Simulation summary

r²SCAN gives thiospinel CuIr2S4 in Fd-3m an electrical resistivity at 300 K of 140 μΩ·cm.
PBEsol gives Mn3Al5 in I4/mmm an electrical resistivity at 300 K of 22 μΩ·cm.
PBEsol + SOC gives BaIr2B2 in I4/mmm an electrical resistivity at 300 K of 25 μΩ·cm.
r²SCAN gives Y3Mg3RhCuZn in P-6 an electrical resistivity at 300 K of 45 μΩ·cm.
r²SCAN gives NiAs-type IrSn in P63/mmc an electrical resistivity at 300 K of 10 μΩ·cm.
r²SCAN gives CaBe2Ge2 in No. 129 an electrical resistivity at 300 K of 12 μΩ·cm.
PBEsol + SOC predicts that Ir3Cu in No. 166 has an electrical resistivity at 300 K of 9 μΩ·cm.
r²SCAN gives Rh5InAl4 in No. 123 an electrical resistivity at 300 K of 6 μΩ·cm.
r²SCAN gives LaIrSi in No. 198 an electrical resistivity at 300 K of 58 μΩ·cm.
r²SCAN gives PdRhSe4 in P2/m an electrical resistivity at 300 K of 25 μΩ·cm.
r²SCAN gives TiRhSi in No. 62 an electrical resistivity at 300 K of 110 μΩ·cm.
As measured, Ta2AlC (P63/mmc) has a resistivity of 23 μΩ cm (273 K). PBEsol + SOC gives 211 MAX phase Ta2AlC an electrical resistivity at 300 K of 16 μΩ·cm.
r²SCAN predicts that Y4AsP2S in No. 10 has an electrical resistivity at 300 K of 16 μΩ·cm.
r²SCAN predicts that Cu8Si in I4/mmm has an electrical resistivity at 300 K of 5 μΩ·cm.
r²SCAN predicts that Ba2Mg16Al in R3m has an electrical resistivity at 300 K of 39 μΩ·cm.
PBEsol + SOC gives Zr5Sn3B in No. 193 an electrical resistivity at 300 K of 63 μΩ·cm.